Simulation summary

hexagonal Zr₂GaC (space group P6₃/mmc, no. 194), (112̄0)-oriented surface, 8.2-Å-thick slab by DFT-PBEsol → density of states within about 0.2 eV of the Fermi level 0.705 states/eV per atom
rhombohedral BaPb₂I₆ (space group R3̄m, no. 166), Va_{I}[0] defect (site 3 of 3), 36-site supercell by DFT (LDA) (remark: doubtful: the moment doesn't fit the electron count, so bands are partly filled on this k-mesh) → net spin moment of the cell 0.554 μB, largest spin moment on one atom 0.021 μB
monoclinic Zn₃S₂Te (space group Cc, no. 9), P_{S} defect (site 1 of 2), substituted fraction x = 1/12 by r²SCAN+rVV10 (remark: doubtful: the moment doesn't fit the electron count, so bands are partly filled on this k-mesh) → net spin moment of the cell 0.785 μB, largest spin moment on one atom 0.117 μB
FeAs, (001) slab, approximately 9 Å thick, with P on the outermost As sites by DFT-r2SCAN → density of states within about 0.2 eV of the Fermi level 0.560 states/eV per atom, spin polarisation near the Fermi level -25.20 %, largest spin moment on one atom 2.358 μB
hexagonal HfPtAl (space group P6̄2m, no. 189), (101̄0)-oriented surface, 12.3-Å-thick slab by DFT-HSE06 → work function 4.0 eV
rhombohedral La₄ZnAl₂ (space group R3̄m, no. 166), (101̄1)-oriented surface, 13.4-Å-thick slab by rev-vdW-DF2 (remark: doubtful: it includes the strain energy of another functional's geometry) → surface energy 1.1 J/m²
chalcopyrite InGaSb₂, (110)-oriented surface, 11.2-Å-thick slab by WC → electron affinity 3.9 eV
B2 RuAl (space group Pm-3m) by DFT (LDA) → density of states within about 0.4 eV of the Fermi level 0.762 states/eV per atom
TiS₃, Ti_{S}[0] defect (4-fold site) in a sheet, 32-site supercell by DFT-HSE06 (remark: doubtful) → ionization energy 6.5 eV
MgCdZn2O4 (space group I-4m2) by MACE-MPA-0 (machine-learned potential) → elastic constant C44 71.93 GPa, Poisson's ratio (Hill average) 0.322, longitudinal speed of sound in a polycrystal 6.051 km/s, transverse speed of sound in a polycrystal 3.104 km/s, elastic Debye temperature 464.9 K
orthorhombic Lu₃TaO₇ (space group C222₁, no. 20), La_{Lu} defect (7-fold site), substituted fraction x = 1/12 by DFT-PBEsol → substitution energy 0.4 eV
tetragonal MnPtCu₂ (space group I4̄m2, no. 119), Pd_{Cu} defect (site 1 of 2), substituted fraction x = 1/16 by DFT-PBEsol → density of states within about 0.4 eV of the Fermi level 0.283 states/eV per atom, net spin moment of the cell 0.045 μB, largest spin moment on one atom 3.618 μB
triclinic Sb₂Te₂SeS (space group P1̄, no. 2) by DFT-PBEsol → transverse speed of sound in a polycrystal 1.405 km/s, elastic Debye temperature 152.3 K
Sr2PdAuZn2 (space group Pmc21) by DFT-r2SCAN → volume 23 Å³ per atom
orthorhombic WMo₃Se₆Te₂ (space group Imm2, no. 44), Oᵢ[0] defect, relative to the pure elements, supercell of 24 atoms by rVV10 (remark: doubtful: it relaxed to a cell whose proportions differ from the given one's by over 8%) → formation energy 0.7 eV
tetragonal RbCuF₃ (space group P4/mbm, no. 127), Rbᵢ[0] defect, relative to the pure elements, supercell of 30 atoms by DFT-HSE06 (remark: doubtful: it includes the strain energy of another functional's geometry) → formation energy 1.5 eV
hexagonal Pd₂Ge (space group P6̄2m, no. 189), Bi_{Ge} defect (site 1 of 2), 11.1% Bi-doped by DFT-PBEsol (remark: doubtful: it relaxed to a cell whose proportions differ from the given one's by over 8%) → density of states within about 0.4 eV of the Fermi level 0.233 states/eV per atom
2H-MoSe₂, Pt_{Mo} defect, substituted fraction x = 1/8 by r²SCAN+rVV10 → lattice constant a 3.313 Å, lattice constant c 13.09 Å, mean distance from the doped site to its 6 nearest neighbours 2.551 Å, change in volume per atom 1.801 %
Si4Ge3Sn (space group Amm2), neutral Si vacancy (next to 4 Si), 32-atom cell by r²SCAN+SOC → calculated gap between filled and empty levels 0.000 eV
trigonal PbSnS₂ (space group P3̄m1, no. 164) by PET-OMat-S (machine-learned potential) → volume 26 Å³ per atom
tetragonal Ag₉In₂Bi (space group P4/mmm, no. 123), Va_{In}[0] defect, 24-site supercell by DFT-HSE06 → density of states within about 0.4 eV of the Fermi level 0.262 states/eV per atom
monoclinic Zr₃Zn₄In₂ (space group C2/m, no. 12), (110)-oriented surface, 7.9-Å-thick slab by MACE-MPA-0 (machine-learned potential) → surface energy 1.4 J/m²
rhombohedral ZnSnSbBi (space group R3m, no. 160), (112̄0)-oriented surface, 9.1-Å-thick slab by EV93 → work function 3.9 eV
BaAlGeF (space group P4/nmm), neutral Ba interstitial, 32-atom cell, from the pure elements by PBEsol+D3(BJ) (remark: doubtful: it includes the strain energy of another functional's geometry) → formation energy 1.8 eV